First-principles data

Q: What does LAK on r2SCAN geometries give for a Zn atom (bonded to 4 O; 2.93 Å from the defect) at an O vacancy holding one H (charge -1; as H on metal; the missing O was bonded to 1 In, 2 Ga and 1 Zn; nearest metals Ga at 1.8 Å, In at 2.5 Å, Ga at 2.5 Å, Zn at 2.7 Å and Zn at 2.9 Å) in amorphous InGaZnO4 of low density (5.53 g/cm³) (remark: such values missed their lab check; a learned potential made the glass; it may ionize in a larger cell; metals trap two of the electrons, and in HSE06 such forms are almost never as stable as charge +1; includes a lasting rearrangement of the glass)?
A: The quadrupole coupling C_Q of ⁶⁷Zn is 30.2 MHz.

Task: estimate the optB88-vdW//r2SCAN+rVV10 result for the reaction O-H* + Ru(EtCp)2 → O-Ru(EtCp)* + EtCpH (Ru(EtCp)2 = bis(ethylcyclopentadienyl)ruthenium) at a full inhibitor layer of butanethiol (bound by BuSH + OH* → C4H9S* + H2O; 3.0 per nm²), less one molecule per cell, on m-ZrO2(-111) hydroxylated with 4.5 bridging OH nm⁻² (1.33 nm² supercell) (remark: not checked against measurements; other bonds change too).
Answer: reaction energy (from the separated reactants to the adsorbed products) 0.77 eV and reaction energy (from the separated reactants to the separated products) 0.91 eV

Q: What does transition-state theory on ωB97M-V//r2SCAN+rVV10 give for the reaction GeH2(g) + Cl* → GeH2Cl* (insertion in a surface bond) at a surface Si atom on Cl-covered Si(001)-2×1 (2.36 nm² surface cell) (remark: not checked against measurements)?
A: The log10 of the rate of crossing the barrier in s⁻¹ (from the gas at 1 Torr, per free site, 400 °C) is 2.5, the log10 of the rate of crossing the barrier in s⁻¹ (from the gas at 1 Torr, per free site, 600 °C) is 2.3, the log10 of the rate of crossing the barrier in s⁻¹ (from the gas at 1 Torr, per free site, 800 °C) is 2.3, the log10 of the rate of crossing the barrier in s⁻¹ (from the gas at 1 Torr, per free site, 1000 °C) is 2.2, the log10 of the rate constant of crossing the barrier in s⁻¹ (from the adsorbed state, 400 °C) is 11.3 and the log10 of the rate constant of crossing the barrier in s⁻¹ (from the adsorbed state, 600 °C) is 11.5.

Task: estimate the ωB97M-V//r2SCAN+rVV10 result for the reaction Ru(tmm)(CO)2* + H2 → Ru(tmm)(CO)(H2)* + CO on AlN(0001), with NH2 on three in four of the top Al atoms and NH3 on the rest, carrying the product of Ru(tmm)(CO)3 → Ru(tmm)(CO)2* + CO (1.00 nm² cell) (remark: not checked against measurements; the polar slab has an unscreened field; the precursor's own reaction is doubtful; the reference surface relaxed to a lower form).
Answer: transition-state energy (relative to the separated reactants) 2.15 eV, reaction energy (from the separated reactants to the adsorbed products) 0.92 eV, reaction energy (from the separated reactants to the separated products) 1.11 eV and desorption energy of the gaseous product 0.19 eV

Task: estimate the rev-vdW-DF2 result for adsorbed SiCl2I on the Ru/Si-terminated (110) surface of CsCl-type RuSi (remark: this method missed its lab check).
Answer: formation energy (against HCl(g), SiH4(g), HI(g) and H2(g)) -4.17 eV

Q: What does r2SCAN ΔSCF on r2SCAN+rVV10 geometries give for an I atom (bonded to Si, and to Ir of the surface; one of 2 alike) of intact adsorbed SiH2I2 on pristine iridium (111) substrate (coverage = 0.98/nm2) (remark: not checked against measurements; at best metastable, as a reacted form is lower)?
A: The core-level I 3d5/2 binding-energy shift (relative to I bonded to Si in gaseous SiH2I2, after adding the adsorbate-free surface's work function) is -0.55 eV, the initial-state part of the I 3d5/2 shift (relative to I bonded to Si in gaseous SiH2I2, after adding the adsorbate-free surface's work function) is 2.23 eV and the final-state (screening) part of the I 3d5/2 shift (relative to I bonded to Si in gaseous SiH2I2, after adding the adsorbate-free surface's work function) is -2.78 eV.

Q: What does B2GP-PLYP-D3(BJ)//ωB97X-D3(BJ) give for Br⁻ production by DEA to gas-phase POBr3 with POBr2 as the neutral fragment (remark: not checked against measurements)?
A: The thermochemical threshold energy at 0 K is -0.46 eV.

Task: estimate the RPBE//rev-vdW-DF2 result for MoO2Cl2* + SiH3* → MoO2Cl* + SiH3Cl* on Mo(110) (remark: this method puts whole depositions too far uphill).
Answer: reaction energy (each species adsorbed separately) 0.26 eV

Q: What does rev-vdW-DF2 give for Ta_3 on clean monoclinic HfO2(-111) (no chemical reaction with the support) (remark: the same calculation in r2SCAN+rVV10 missed its lab check)?
A: The energy of the heaped or upright form less the flat-lying form is 2.25 eV.

Task: estimate the r2SCAN ΔSCF on r2SCAN+rVV10 geometries result for an O atom (bonded to C, and to Ru of the surface; one of 2 alike) of intact adsorbed Co(CO)3(NO) on pristine RuAl(110) (coverage = 1.00/nm2) (remark: its lab check passed, but had no case like this; at best metastable, as a reacted form is lower).
Answer: core-level O 1s binding energy (from the Fermi level, calibrated to one measured line) 530.85 eV

Task: estimate the transition-state theory on r2SCAN+rVV10 result for the reaction C2F3O2* + H* → CHF3 + CO2* at a full inhibitor layer of CF3COOH (bound by CF3COOH + NH2* → C2O2F3* + NH3; 3.4 per nm²) on NH2/NH-terminated amorphous Si3N4 (4.3 NH2/nm², 4.3 NH/nm²) (1.16 nm² supercell) (remark: this method missed its lab check on layers' densities and losses; its edge-sharing tetrahedra may be unusually reactive; one patch of a glass that a learned potential made; the slab has a lower form).
Answer: Arrhenius activation energy of the forward reaction (250 °C) 2.88 eV, log10 of the prefactor of the forward reaction in s⁻¹ (250 °C) 13.7, log10 of the rate constant of the forward reaction in s⁻¹ (250 °C) -14.0, log10 of the reverse rate constant in s⁻¹ (250 °C) -17.8, Arrhenius activation energy of desorption of the gaseous product (250 °C) 0.38 eV and log10 of the prefactor of desorption of the gaseous product in s⁻¹ (250 °C) 15.4

Q: What does r2SCAN give for t-phase ZrO2 (space group P42/nmc) with 3.12 cation% Gd and 3.12 cation% Nb (no applied stress, one SQS realization with cell contents Zr30GdNbO64) (remark: not checked against measurements)?
A: The shortest edge of the pseudocubic cell is 5.099 Å, the middle edge of the pseudocubic cell is 5.103 Å and the longest edge of the pseudocubic cell is 5.237 Å.